We ran rSCAN on LuYPd₄Al₂ (P6̄m2) and found that its electronic density of states near the Fermi level (within about 0.2 eV) is 0.556 states/eV per atom.

We ran r2SCAN+SOC on PdAu₂Sn₄ (R3̄m) and found that its electronic density of states near the Fermi level (within about 0.2 eV) is 0.401 states/eV per atom.

We ran PBEsol on Hf3Zn2In (P4/mmm) (+1% uniaxial strain along [001]) and found that its electronic density of states near the Fermi level (within about 0.2 eV) is 0.728 states/eV per atom, its E_strained − E_unstrained is 0.470 meV/atom and its stress along the uniaxial loading direction (positive for tension) is 1.094 GPa.

When PtNi5 (Cmmm) (on the lattice of CoNi5) is calculated with HSE06, the electronic density of states near the Fermi level (within about 0.2 eV) is 0.336 states/eV per atom, the degree of spin polarisation around E_F is -41.59 % and the max. atomic spin moment m_s is 1.087 Bohr magnetons.

We ran LDA on Al₂In₂PAs₃ (C2/m) and found that its electronic density of states near the Fermi level (within about 0.2 eV) is 0.427 states/eV per atom.

When SrMg₂In₂ (I4/mmm) is calculated with r2SCAN+SOC, the electronic density of states near the Fermi level (within about 0.2 eV) is 0.414 states/eV per atom.

When Zr₂Ti₂GeSi (P4mm) (+1% biaxial strain in the (001) plane) is calculated with PBEsol, the electronic density of states near the Fermi level (within about 0.2 eV) is 0.880 states/eV per atom, the E_strained − E_unstrained is 2.981 meV/atom and the avg. in-plane stress (+ = tension) is 2.653 GPa.

We ran PBEsol on Rh2CdHg3 (Cmmm) and found that its electronic density of states near the Fermi level (within about 0.2 eV) is 0.370 states/eV per atom.

When Zn2Al (C2/m) is calculated with PBEsol, the electronic density of states near the Fermi level (within about 0.2 eV) is 0.303 states/eV per atom.

When Pd5In2Cu (I4/mmm) is calculated with BEEF-vdW (remark: doubtful), the electronic density of states near the Fermi level (within about 0.2 eV) is 0.396 states/eV per atom.

We ran LDA on Ba₂GaAl₇ (P4̄m2) (remark: doubtful) and found that its electronic density of states near the Fermi level (within about 0.2 eV) is 0.230 states/eV per atom.

When Sc3TiN4 (Cmmm) is calculated with MS1, the electronic density of states near the Fermi level (within about 0.2 eV) is 0.178 states/eV per atom.

We ran TPSS on NbRuRhGa (F4̄3m) and found that its electronic density of states near the Fermi level (within about 0.2 eV) is 1.075 states/eV per atom and its Fermi velocity averaged over the Fermi surface is 2.328 10⁵ m/s.

We ran HSE06 on PtAl₅ (P3̄m1) and found that its electronic density of states near the Fermi level (within about 0.2 eV) is 0.282 states/eV per atom.

When IrRhAgGa (F4̄3m) is calculated with optB86b-vdW, the electronic density of states near the Fermi level (within about 0.2 eV) is 1.018 states/eV per atom and the Fermi velocity averaged over the Fermi surface is 3.557 10⁵ m/s.

When W₃Ta (Ama2) is calculated with rMS-RPBEl (remark: doubtful), the electronic density of states near the Fermi level (within about 0.2 eV) is 0.660 states/eV per atom.